Calculated properties

Task: estimate the LAK on r2SCAN geometries result for an O atom (bonded to 2 In, 1 Ga and 1 Zn; 3.70 Å from the defect) at an O vacancy holding one H (charge -1; as H on metal; the missing O was bonded to 1 In, 1 Ga and 1 Zn; nearest metals Zn at 1.6 Å, Ga at 2.0 Å, In at 2.5 Å, Ga at 3.2 Å and Zn at 3.7 Å) in amorphous InGaZnO4 of low density (4.75 g/cm³) (remark: such values missed their lab check; a learned potential made the glass; metals trap two of the electrons, and in HSE06 such forms are almost never as stable as charge +1; the sign means little, as η is near 1).
Answer: quadrupole coupling C_Q of ¹⁷O -2.38 MHz